Calculated properties

BaAl2V2O8 (space group P-3) by revPBE0 → largest spin moment on one atom 1.039 μB
KGdTe$_{4}$ (space group P4/nbm, no. 125) by MGGAC → largest spin moment on one atom 6.843 μB
Rb$_{2}$ReCl$_{6}$ (space group Fm$\bar{3}$m, no. 225) by hybrid DFT (HSE06) → largest spin moment on one atom 2.616 μB
MnPtSe$_{3}$S (space group Pm, no. 6), parallel spins by DFT-LDA → largest spin moment on one atom 2.568 μB
YCuF6 (space group R-3m) by LDA+U → largest spin moment on one atom 1.144 μB
K$_{2}$MnCl$_{4}$Br$_{2}$ (space group I4/mmm, no. 139), +1.2% uniaxial deformation along [001] by hybrid DFT (HSE06) → largest spin moment on one atom 3.126 μB
In$_{2}$VF$_{6}$ (space group C2/m, no. 12), ferromagnetic by DFT (r2SCAN) → largest spin moment on one atom 1.089 μB
U$_{4}$Te$_{3}$O$_{4}$ (space group I4/mmm, no. 139), uniaxially strained by +4.5% along [001], zero transverse strain by hybrid DFT (HSE06) → largest spin moment on one atom 1.983 μB
Na$_{2}$HgMnCl$_{6}$ (space group R3, no. 146), opposite spins on successive (10$\bar{1}$0) layers by hybrid DFT (HSE06) → largest spin moment on one atom 4.559 μB
C$_{4}$H$_{12}$Br$_{4}$CuN$_{2}$ (space group C2/c, no. 15) by PBEsol+D3(BJ) → largest spin moment on one atom 0.420 μB
vanadium dioxide (space group P2$_{1}$/c, no. 14) by hybrid DFT (HSE06) → largest spin moment on one atom 1.046 μB
C$_{4}$H$_{10}$Br$_{2}$CuN$_{10}$ (space group P$\bar{1}$, no. 2), under an applied pressure of 2 GPa by HSEsol → largest spin moment on one atom 0.650 μB
BaMoSe$_{3}$ (space group P6$_{3}$/mmc, no. 194) by optB88-vdW+SOC → largest spin moment on one atom 1.176 μB, largest orbital moment on one atom, in size 0.037 μB
monoclinic AuCrS2 (space group P2/c, No. 13) by PBEsol+SOC (remark: not the ground state) → largest spin moment on one atom 2.813 μB, largest orbital moment on one atom, in size 0.025 μB
NpPd$_{2}$Si$_{2}$ (space group I4/mmm, no. 139), biaxially strained by +3.6% in the (110) plane by hybrid DFT (HSE06) (remark: not the ground state; doubtful: the result may have an error that comes from the set-up or the analysis) → largest spin moment on one atom 3.769 μB
CrNi$_{6}$P (space group P4/mmm, no. 123) by DFT (r2SCAN) → largest spin moment on one atom 2.977 μB
HfVSnS6 (space group P3m1), spins ferromagnetic by r2SCAN+D3(BJ) → largest spin moment on one atom 1.334 μB
Co$_{3}$Al$_{2}$Se$_{6}$ (space group R3, no. 146), 120° spin configuration by hybrid DFT (HSE06) → largest spin moment on one atom 2.373 μB
GdYO4 (space group Cm) by DFT (r2SCAN) → largest spin moment on one atom 6.748 μB
BaVCl$_{6}$ (space group R$\bar{3}$, no. 148) by DFT (PBEsol) → largest spin moment on one atom 1.032 μB
CuInCr$_{4}$Se$_{8}$ (space group F$\bar{4}$3m, no. 216), parallel spins by DFT (r2SCAN) → largest spin moment on one atom 2.922 μB
CsKMnCl$_{4}$Br$_{2}$ (space group I$\bar{4}$m2, no. 119) by PBEsol+U → largest spin moment on one atom 3.576 μB
L12 PuAl$_{3}$, biaxially strained by +1.5% in the (001) plane by DFT-LDA (remark: doubtful: the result may have an error that comes from the set-up or the analysis) → largest spin moment on one atom 4.767 μB
MnZnF$_{4}$ (space group Pnc2, no. 30) by hybrid DFT (HSE06) (remark: not the ground state) → largest spin moment on one atom 4.444 μB
K$_{2}$CoAs$_{2}$ (space group Cmcm, no. 63) by DFT (PBE) → largest spin moment on one atom 1.090 μB
Hf$_{4}$CrN$_{4}$ (space group I4/m, no. 87) by hybrid DFT (HSE06) → largest spin moment on one atom 2.726 μB
mawsonite Cu$_{6}$Fe$_{2}$SnS$_{8}$, biaxially strained by +3% in the (001) plane by hybrid DFT (HSE06) (remark: not the ground state; doubtful: the run may have ended in a false, metastable or unconverged electronic or spin state) → largest spin moment on one atom 3.518 μB
CuGe$_{2}$O$_{5}$ (space group P$\bar{1}$, no. 2) by BLYP+D3(BJ) → largest spin moment on one atom 0.597 μB
H$_{2}$VO$_{3}$ (space group C2/c, no. 15), ferromagnetic by HSE06+D3(BJ) → largest spin moment on one atom 1.065 μB
ScBiFe$_{2}$O$_{6}$ (space group R3, no. 146), ferromagnetic by r2SCAN+rVV10 → largest spin moment on one atom 3.881 μB
murdochite-type Mg$_{6}$MnO$_{8}$, +0.5% uniaxial deformation along [001] by DFT (PBEsol) → largest spin moment on one atom 2.750 μB, magnetocrystalline anisotropy (positive for an easy axis) 0.000 meV/atom, magnetocrystalline anisotropy per volume (positive for an easy axis) 0.001 MJ/m³, energy relative to the unstrained cell 0.128 meV/atom, uniaxial stress, positive in tension 1.145 GPa
V$_{4}$CdO$_{10}$ (space group Amm2, no. 38), -0.75% uniaxial deformation along [001] by HSE12 → largest spin moment on one atom 0.785 μB